Formula, Symmetry, System, Theory, Remark, Electron affinity [eV], lab value
InB3N4(11-20) surface, "P3m1, No. 156", 4.1-Å-thick slab, HSE12s, doubtful: this k-mesh is coarse for a metal, 4.18, -
VPt2S3Se3, "Cm, No. 8", "2D form, 1-layer", r²SCAN+D3(BJ), doubtful, 4.89, -
La2PbI2, "P-3m1, No. 164", "2D form, 1-layer", HSE06+D3(BJ), -, 4.00, -
tellurium(010) surface, "P2_12_12_1, No. 19", 4.2-Å-thick slab, r2SCAN, -, 3.99, Te (P3121): electron affinity = 4.6 eV
CaHOF(010) surface, "Pmn2_1, No. 31", 11.1-Å-thick slab, LDA, -, 1.86, -
LaCuS2(11-20) surface, "P3m1, No. 156", 10.1-Å-thick slab, LDA, -, 2.77, -
B3P2As(11-20) surface, "P3m1, No. 156", 9.8-Å-thick slab, HSE06, -, 4.71, -
WSe2, -, sheet, HSEsol, -, 3.61, -